baddeleyite-type HfO2, copper in an interstitial position (Cu_i), charge +2, spin 1/2, about Ci symmetry, nucleus: Hf with 7 O at 2.02 to 2.29 Å, 3.29 Å from the atom with the most spin, mean of 2 alike by HSE06 (remark: hardly checked against measurements for such a metal; the isotropic part lacks core polarization) => principal ¹⁷⁷Hf hyperfine value (smallest in size) -1.75 MHz, principal ¹⁷⁷Hf hyperfine value (middle in size) -1.92 MHz, principal ¹⁷⁷Hf hyperfine value (largest in size) -1.98 MHz